{"formula": "SrGaSn (10-12)", "sg": "P63/mmc, #194", "xc": "PBEsol", "E_vac − EF [eV]": 3.62}
{"formula": "La4Mg (105)", "sg": "I4/mmm, #139", "xc": "r2SCAN", "E_vac − EF [eV]": 3.16}
{"formula": "LuNbC2", "sg": "R-3m", "case": "(10-14) surface", "xc": "r2SCAN", "E_vac − EF [eV]": 3.97}
{"formula": "Th2Hg (111)", "sg": "I4/mcm, #140", "xc": "r2SCAN", "E_vac − EF [eV]": 3.32}
{"formula": "Sc2NiGa8 (113)", "sg": "P4/mmm, #123", "case": "spin polarization neglected", "xc": "r2SCAN", "E_vac − EF [eV]": 4.40}
{"formula": "D019 MoIr3 (0001)", "xc": "r2SCAN", "E_vac − EF [eV]": 5.37}
{"formula": "ScB4 (111)", "sg": "P4/mbm, #127", "xc": "LDA", "E_vac − EF [eV]": 4.05}
{"formula": "Fe5Si3 (0001)", "sg": "P63/mcm, #193", "xc": "r2SCAN", "E_vac − EF [eV]": 3.98}
{"formula": "YPdZn", "sg": "Pnma", "case": "(210) surface", "xc": "r2SCAN+rVV10", "E_vac − EF [eV]": 3.75}
{"formula": "HfZrN (110)", "sg": "Pmn21, #31", "xc": "r2SCAN", "E_vac − EF [eV]": 3.20}
{"formula": "Pr3Si2 (301)", "sg": "P4/mbm, #127", "xc": "r2SCAN", "E_vac − EF [eV]": 3.01}
{"formula": "ThCoSi3", "sg": "I4mm", "case": "(100) surface, no spin", "xc": "r2SCAN", "E_vac − EF [eV]": 3.89}
{"formula": "Mo3Ni", "sg": "Pm-3n", "case": "(111) surface, no spin", "xc": "r2SCAN", "E_vac − EF [eV]": 4.13}
{"formula": "Ca3CuAg2 (101)", "sg": "Pnma, #62", "xc": "r2SCAN+rVV10", "E_vac − EF [eV]": 2.86}
{"formula": "ZrTiTe4 (001)", "sg": "P2/m, #10", "xc": "rev-vdW-DF2", "E_vac − EF [eV]": 5.09}
{"formula": "YNiGe2 (131)", "sg": "Cmcm, #63", "case": "spin polarization neglected", "xc": "r2SCAN", "E_vac − EF [eV]": 4.10}